First-principles data

* reaction N2H4* → 2 NH2* on Ir(111) precovered with 2.5 Me-amd per nm², 1.61 nm² cell, Me-amd: N,N'-dimethylacetamidinate: harmonic transition-state theory on rev-vdW-DF2 (remark: this method missed its lab check on clean surfaces' barriers) base-10 logarithm of the forward reaction rate constant in s⁻¹ at 200 °C 9.0, base-10 logarithm of the forward reaction rate constant in s⁻¹ at 300 °C 9.6, base-10 logarithm of the forward reaction rate constant in s⁻¹ at 400 °C 10.0, base-10 logarithm of the per-site reverse rate constant in s⁻¹ at 300 °C and unit coverages 1.1
* Al(CH$_{3}$)$_{3}$Cl* → Al(CH$_{3}$)$_{3}$* + Cl* on Rh(100): harmonic transition-state theory on RPBE//rev-vdW-DF2 (remark: further bonds break past the saddle) base-10 logarithm of the forward reaction rate constant in s⁻¹ at 200 °C 8.8, base-10 logarithm of the forward reaction rate constant in s⁻¹ at 300 °C 9.5, base-10 logarithm of the forward reaction rate constant in s⁻¹ at 400 °C 10.0, base-10 logarithm of the per-site reverse rate constant in s⁻¹ at 300 °C and unit coverages 5.7
* reaction Ru(PhEt)(chd)* → Ru(chd)* + PhEt* on Ru(0001) precovered with 7.5 CO per nm², 1.59 nm² cell, PhEt: ethylbenzene, chd: 1,3-cyclohexadiene: harmonic transition-state theory on optB88-vdW//rev-vdW-DF2 (remark: the same calculation in rev-vdW-DF2 missed its lab check on clean surfaces' barriers; DFT didn't follow the whole path; the saddle is mainly another motion than the bond's breaking; may be too fast, as any rise to the separated fragments isn't counted) base-10 logarithm of the forward reaction rate constant in s⁻¹ at 200 °C -0.3, base-10 logarithm of the forward reaction rate constant in s⁻¹ at 300 °C 1.9, base-10 logarithm of the forward reaction rate constant in s⁻¹ at 400 °C 3.5